With transition-state theory on optB88-vdW//r²SCAN+rVV10, we obtain for the reaction [C6H6N]* + HfCp2Cl2 → Cl* + [C6H6N]Hf(C5H5)2Cl (HfCp2Cl2 = dichlorobis(cyclopentadienyl)hafnium) at a full inhibitor layer of aniline (bound by aniline + OH* → C6H6N* + H2O; 4.2 per nm²) on amorphous HfO2 with 6.7 OH/nm² (1.19 nm² cell, gas at 10 Pa) (remark: not checked against measurements; one patch of a glass that a learned potential made; with estimated vibrations) a log10 of the net rate per site in s⁻¹ at 150 °C, ignoring competing reactions of -15.9, a log10 of the net rate per site in s⁻¹ at 250 °C, ignoring competing reactions of -12.9 and a log10 of the net rate per site in s⁻¹ at 350 °C, ignoring competing reactions of -10.9.
Calculations on the reaction Si-O + H2 → Si-H + H-O of one molecule with one Si-O bond in CH2-bridged OSG (SiCOH) with CH2 at 25% of the bridging sites (modeled as Si32C16O48H32) (at one 1.63 Å bond picked as typical, with the attacked Si bonded to 4 O, and the leaving O to 2 Si at an angle of 128° to the bond, before the molecule comes) with r²SCAN+rVV10 (remark: the glass is a bond-switching model) yield a partial charge of the attacked silicon from Bader analysis of 3.26 e and a leaving O Bader charge of -1.64 e.
With DLPNO-CCSD(T)/CBS//B3LYP-D4 plus ωB97M-V/SMD solvation, we obtain for the aqueous-phase reaction of HF, aided by H3O⁺, with the silicon nitride model compound Si(OH)3-NHSiH3 to break the Si–N bond (3 further explicit waters, etchant at 1 mol/L, its parts already together, associative path) (remark: this method missed its lab check) a free energy of the pre-reaction complex with respect to the isolated reactants at 25 °C of 14.7 kJ mol⁻¹, a ΔG at 25 °C from the separated reactants to the first transition state (Si–F bond formation with hydrogen transfer) of 32.3 kJ mol⁻¹, a free energy ΔG of the reaction intermediate referenced to infinitely separated reactants (adduct, 25 °C) of -19.6 kJ mol⁻¹, a G_rel(TS2) at 25 °C (Si–N bond rupture, isolated reactants = 0) of -5.4 kJ mol⁻¹ and a ΔG_PC relative to isolated reactants (T = 25 °C) of -68.8 kJ mol⁻¹.
With r2SCAN meta-GGA, we obtain for Ge (Fd-3m) with Sb on 1.85% of the Ge sites (8.1×10²⁰ cm⁻³) (periodic array of neutral dopants, at the undoped r2SCAN lattice, no spin-orbit coupling, conduction band edge taken at L) (remark: the same calculation in HSE06 missed its lab check; the sampled k-points may miss some valleys) an optical gap widening in a charged cell of the undoped host with as many extra electrons and a uniform positive background of 0.513 eV, a Drude effective mass of the pure host with as many conduction electrons on a homogeneous positive background of 0.176 m0 and a bare plasma frequency ω_p of the dopant-free host with equally many electrons in jellium of 2.52 eV.
With rev-vdW-DF2, we obtain for atomic N on the Si-terminated tetragonal MoSi2(112) surface (the most weakly bound atom of an adsorbed layer of 4.8 N atoms/nm² (4 per cell), with the others left on the surface, most stable site) a frequency ν of the softest of the three localized N modes with the host held fixed of 371 1/cm, an intermediate frequency among the three frozen-host vibrational modes of the nitrogen atom of 590 1/cm and a N vib. freq. (fixed host, max. of 3 modes) of 641 1/cm.
With HSE06 on r²SCAN geometries, we obtain for an O atom (bonded to 1 Ga and 2 Zn at 1.81 to 1.89 Å) in a-InGaZnO4 (cooling rate 3 K/ps) (defect-free, quenched sample 4) (remark: such values missed their lab check; a learned potential made the glass) a C_Q(¹⁷O) of 4.73 MHz.
With rev-vdW-DF2//r²SCAN+rVV10, we obtain for the removal of one surface atom as MoBr4(g) on initially bare Mo(110), after adsorbing 14.3 Br per nm² (0.84 nm² cell) (remark: not checked against measurements; a rebuilt layer, which a real surface needn't reach; an upper bound) a minimum removal energy over the sites sampled, any ligands coming from the surface of -0.22 eV.
Calculations on an adlayer of atomic C on Rh(211) (1.07 nm² cell) with optB88-vdW//rev-vdW-DF2 (remark: a forced packing, past saturation) yield an E_form per adsorbate (mean, 16.9 nm⁻², reference states CH4(g), H2(g)) of 3.01 eV.
Calculations on fluorine substituting for oxygen in amorphous gallium zinc oxide with Ga:Zn = 1:2 (at an O site originally bonded to Ga at 1.89 Å, Zn at 1.96 Å, Zn at 2.01 Å, Zn at 2.02 Å, Fermi level at the conduction band minimum, against ½F2 and ½O2) with r2SCAN meta-GGA (remark: a learned potential made the glass; not checked against measurements; one site in one model; in a larger cell the conduction band may take its electrons; the ion has left its site, so it's more like an interstitial near a neutral vacancy) yield a charged-state formation energy (q = -1) of 0.44 eV.
Calculations on the aqueous cleavage of the Sb-O bond of Sb(OH)2-OSb(OH)2 (a cluster model of the native oxide of a III-V compound of Sb) by HF (3 further explicit waters, etchant at 1 mol/L, a second alternative to the lowest path found, associative path) with ωB97M-V/C-PCM//B3LYP-D4 (remark: this method missed its lab check; rough, as a constrained structure stands in for a saddle) yield an effective activation Gibbs energy at 25 °C (maximum rise above the lowest preceding minimum, reactants included) of 46.8 kJ mol⁻¹.
With optB88-vdW//rev-vdW-DF2, we obtain for Si2H6* + F* → SiH3SiH2* + HF* on Si-terminated TaSi2(10-12) (remark: not checked against measurements; an adsorbate has partly split) a reaction energy E_rxn, non-interacting separate adsorbates of 1.08 eV.
With r²SCAN+rVV10 with PBEsol's Born charges and ε∞, we obtain for gallium- and tantalum-doped TiO2 anatase (1 Ga and 1 Ta in place of titanium in 8 formula units) (lowest arrangement found, stress-free, space group P-42m, the ideal anatase cell's axes a ≤ b, single domain at 0 K and fixed strain) (remark: this method missed its lab check) a mean zero-frequency dielectric permittivity ε(0) of 39.1, a zero-frequency relative permittivity along a of 46.9, a b-axis static k value of 46.9 and a static permittivity parallel to the c axis of 23.3.
Calculations on an Ag_Si center in α-quartz O2Si (charge -2, spin 1/2, about C2 symmetry, nucleus: O with 2 Si at 1.59 to 1.64 Å, 4.67 Å from the atom with the most spin, mean of 2 alike) with PBEsol on HSE06 geometries yield an isotropic ¹⁷O hyperfine constant A_iso of -5.05 MHz, a ¹⁷O anisotropic hfi parameter (A∥ − a)/2 of -0.78 MHz, an electric quadrupole interaction constant eQV_zz/h of O-17 of -5.01 MHz and an integrated spin magnetization in the atom's Voronoi volume of 0.005 electrons.
Calculations on V_O-V_O in sapphire (Al2O3) (charge -1, spin 1/2, about Ci symmetry, nucleus: Al with 5 O at 1.88 to 1.98 Å, 2.86 Å from the atom with the most spin, mean of 2 alike) with r²SCAN on HSE06 geometries (remark: the sign means little, as η is near 1) yield a ²⁷Al C_Q of -3.74 MHz.
With HSE06 hybrid DFT, we obtain for a Nb_Si center in Si (net spin 0 μB at charge +1 and 1 μB at charge 0) (remark: one vibration describes it poorly; such values missed their lab check) a Huang–Rhys factor for lattice relaxation after the charge-state change 0 → +1, evaluated in charge state +1 of 21, a 1D effective phonon energy ħΩ, charge +1, +1/0 CCD of 17 meV, a Huang–Rhys factor for lattice relaxation after the charge-state change +1 → 0, evaluated in charge state 0 of 22 and a 1D effective phonon energy ħΩ, charge 0, +1/0 CCD of 14 meV.
Calculations on Cr single atom + 2 V_Se2 (adjacent columns) in free-standing 1H-MoSe2 monolayer (where it lands) with r²SCAN+rVV10 (remark: this method missed its lab check) yield an atom–sheet distance, measured from the sheet's mid-plane of 1.70 Å.
With RPBE//rev-vdW-DF2, we obtain for AlCu (1 1 0) [No. 12] (outer planes as cut: Al/Cu/Al/Al at depths of 0.0/0.4/0.8/1.3 Å, axes: 12.1 × 4.1 × 6.9 Å) (remark: not checked against measurements; the surface reconstructs far from this termination) an E_vac − E_F of 4.30 eV.
With r²SCAN+rVV10, we obtain for a lone Ni atom on unsupported monolayer 1H-MoS2 with one S vacancy on the upper face, under 4% in-plane biaxial tension (remark: not checked against measurements; assumes that the spin changes freely) a through-layer migration barrier for an atom landing on the upper face, relative to its landing site of 2.13 eV and an E_a for penetration of the sheet from below, from the landing site of 1.16 eV.
Calculations on a C atom (in C3H5O; bonded to 2 H and 2 C) of reacted EtCOOH (split into C3H5O (on Ir and O) and OH (on Ir)) on Ir(111), with a quarter layer of O in fcc hollows (2×2) (coverage 0.98 per nm²) with RPBE ΔSCF on r²SCAN+rVV10 geometries (remark: its lab check passed, but had no case like this; other products may be lower) yield a C 1s binding energy (referenced to the Fermi level, calibrated to one measured line) of 284.73 eV.
Calculations on a Na_i center in AlN (charge +1) with DFT (PBEsol) yield an interatomic separation r(Na-N) for the 3 N atoms closest to Na of 2.09 Å, a longitudinal force constant Φ_L(Na–N) for the 3 N atoms nearest to Na of 6.4 eV/Å², an interatomic separation r(Na-Al) for the 3 Al atoms closest to Na of 2.20 Å, a longitudinal force constant Φ_L(Na–Al) for the 3 Al atoms nearest to Na of 7.7 eV/Å², a distance from Na to each of its 4th through 6th closest N neighbors of 2.30 Å and a radial spring constant between sodium and the 4th to 6th closest nitrogen atoms of 1.8 eV/Å².
With r²SCAN+rVV10, we obtain for the reaction [C5H7O2]* + Hf(NMe2)4 → NMe2* + [C5H7O2]Hf(NMe2)3* (Hf(NMe2)4 = tetrakis(dimethylamido)hafnium) at a full inhibitor layer of acetylacetone (enol) (bound by Hacac → C5H7O2* + ½ H2; 2.7 per nm²), less one molecule per cell, on pristine Cu(111) (1.48 nm² cell) (remark: not checked against measurements; from a constrained structure, not a true saddle) a saddle-point energy relative to the isolated reactants of -1.23 eV and an activation barrier relative to the adsorbed state of 0.03 eV.
Calculations on a surface Ti atom (bonded to 5 N, and to O of the adsorbate; 0.1 Å below the adsorbate-free surface's top heavy atom; one of 2 alike) beside reacted CF3COOH (split into C2F3O2 (on Ti) and H (on N)) on clean TiN(100) slab (coverage 0.86 per nm²) with r²SCAN+rVV10 (remark: other products may be lower) yield a shortest Ti–N bond length of 2.02 Å, a length of the longest titanium–nitrogen bond of 2.26 Å and a Ti–O bond length to the adsorbate of 2.16 Å.
Calculations on V_N-Ti_Si in β-N4Si3 (charge -2, spin 1/2, on the N site with 3 Si at a mean 1.74 Å, about Cs symmetry, nucleus: Si with 3 N at 1.78 to 1.81 Å, 2.57 Å from the atom with the most spin, mean of 2 alike) with r²SCAN on HSE06 geometries yield an integrated spin magnetization in the atom's Voronoi volume of 0.032 electrons.
With r2SCAN meta-GGA, we obtain for a Ni_i center in β-Ga2O3 (remark: a lower state may be missing) a Ni local moment for q = +2 (PAW sphere) of 1.61 Bohr magnetons and a Ni local moment for q = +1 (PAW sphere) of 0.88 Bohr magnetons.
Calculations on self-trapped holes (a peroxide at charge +2) in amorphous In-Ga-Zn oxide (In:Ga:Zn = 10:1:1) (on atoms within a few Å of an O site at the top of the valence band, originally bonded to Zn at 2.08 Å, In at 2.10 Å, In at 2.11 Å, In at 2.21 Å, Fermi level at the conduction band minimum, against the perfect film) with HSE06 (relaxed in HSE06) (remark: a learned potential made the glass; not checked against measurements, and a related check on crystals missed; one site in one model) yield a charged-state formation energy (q = +2) of 2.68 eV.
With LAK on r²SCAN geometries, we obtain for a Ga atom (bonded to 4 O; 3.45 Å from the defect) at an O vacancy (charge 0; the missing O was bonded to 2 In and 2 Zn; nearest metals In at 1.3 Å, In at 1.8 Å, Zn at 2.3 Å, Zn at 2.7 Å and Ga at 3.5 Å) in amorphous In-Ga-Zn oxide (In:Ga:Zn = 2:1:1) (remark: such values missed their lab check; a learned potential made the glass; includes a lasting rearrangement of the glass) a C_Q(⁷¹Ga) of -29.8 MHz.
Calculations on [HfF(OH)5]2- in aqueous media (octahedral, singlet) with B3LYP-D4/C-PCM with no outer waters yield a highest normal-mode frequency (harmonic) of 3840 1/cm.
Calculations on O3 adsorbed on Ru(0001) precovered with 0.6 cymene per nm² (1.59 nm² cell, cymene: p-cymene) with rev-vdW-DF2 (remark: includes a transfer of charge that depends on the cell, and is probably overstated; an adsorbed state may be short-lived; only a state on top of the layer, and a chemisorbed one may have been missed; it may split as it lands) yield a q_ads (Bader) of -0.43 e, a work-function difference between the surface with and without the adsorbate of 0.98 eV and a harmonic ν_max of the adsorbate of 1048 1/cm.
With r2SCAN meta-GGA, we obtain for F trapped at a vacancy of Ir in IrO2 [No. 136] (remark: not checked against measurements) a log10 of the vacancy concentration per host atom required to trap 50% of the F at 100 °C of -19.1, a log10 of the vacancy concentration per host atom required to trap 50% of the F at 400 °C of -10.8 and a log10 of the vacancy concentration per host atom required to trap 50% of the F at 800 °C of -6.9.
Calculations on NO adsorbed on Si-terminated CoSi2(111) with optB88-vdW//rev-vdW-DF2 (remark: the same calculation in rev-vdW-DF2 missed its lab check on binding energies) yield a harmonic-oscillator adsorption free energy at 10 Pa, 200 °C of -0.47 eV, a harmonic-oscillator adsorption free energy at 10 Pa, 300 °C of -0.21 eV and a harmonic-oscillator adsorption free energy at 10 Pa, 400 °C of 0.05 eV.
Calculations on the gas-phase dissociation MoOCl⁻ → MoCl⁻ + O with ωB97M-V//ωB97X-D3(BJ) (remark: not checked against measurements; a ground state's spin is unsure) yield a dissociation energy (T = 0 K) of 6.46 eV.
Calculations on an α-PbO2-type TiO2 supercell of 8 formula units with 1 Ti replaced by Dy and another 1 by Ta (lowest arrangement found, stress-free, space group C2) with r²SCAN+rVV10 (remark: not checked against measurements; the α-PbO2-type cell is partly reconstructed; the α-PbO2-type cell's phonons weren't tested) yield a shortest cell length of 4.646 Å, a median cell edge length of 4.973 Å, a longest unit-cell edge of 5.417 Å, a volume per formula unit of 31.23 Å3 and a largest displacement magnitude u_max from ideal positions of 0.69 Å.